First-principles data

OsTl₃F₈ (P6₃mc) was studied in r2SCAN meta-GGA, where its field gradient Vzz (Tl) equals -21.6 ×10²¹ V/m² and its field gradient's asymmetry (Tl) equals 0.31.
CdDy₂Te₄ (Fd3̄m) was studied in r2SCAN+rVV10, where its field gradient Vzz (Cd) equals 0.00 ×10²¹ V/m², its field gradient Vzz (Te) equals 19.1 ×10²¹ V/m² and its field gradient's asymmetry (Te) equals 0.00.
Within r2SCAN meta-GGA, AlWSi (I4mm) is found to have a field gradient Vzz (Si) of 0.80 ×10²¹ V/m² and a field gradient's asymmetry (Si) of 0.00.
GaAgRuLa₂ (P2₁/m) was studied in r2SCAN meta-GGA, where its field gradient Vzz (Ru) equals -13.6 ×10²¹ V/m², its field gradient's asymmetry (Ru) equals 0.21, its quadrupole coupling size (Ru) equals 151 MHz, its highest NQR line (Ru) equals 44.9 MHz, its field gradient Vzz (Ag) equals 7.38 ×10²¹ V/m² and its field gradient's asymmetry (Ag) equals 0.02.
Within r2SCAN meta-GGA, MgLa₅ (R32) is found to have a field gradient Vzz (Mg) of 0.00 ×10²¹ V/m².
RhNiB (Fdd2) was studied in r2SCAN meta-GGA, where its field gradient Vzz (Ni) equals 0.97 ×10²¹ V/m², its field gradient's asymmetry (Ni) equals 0.92, its quadrupole coupling size (Ni) equals 3.78 MHz, its highest NQR line (Ni) equals 2.14 MHz, its field gradient Vzz (Rh) equals -5.89 ×10²¹ V/m² and its field gradient's asymmetry (Rh) equals 0.58.
Within r2SCAN meta-GGA, ZnRhHo (Pnma) is found to have a field gradient Vzz (Rh) of -7.76 ×10²¹ V/m², a field gradient's asymmetry (Rh) of 0.76, a field gradient Vzz (Zn) of -2.52 ×10²¹ V/m², a field gradient's asymmetry (Zn) of 0.31, a quadrupole coupling size (Zn) of 7.43 MHz and a highest NQR line (Zn) of 2.19 MHz.
Pd₁₄CrTe (P4/mmm) was studied in r2SCAN meta-GGA, where its field gradient Vzz (Cr) equals 1.33 ×10²¹ V/m², its field gradient's asymmetry (Cr) equals 0.00, its quadrupole coupling size (Cr) equals 4.81 MHz, its highest NQR line (Cr) equals 2.40 MHz, its field gradient Vzz (Te) equals -4.25 ×10²¹ V/m² and its field gradient's asymmetry (Te) equals 0.00.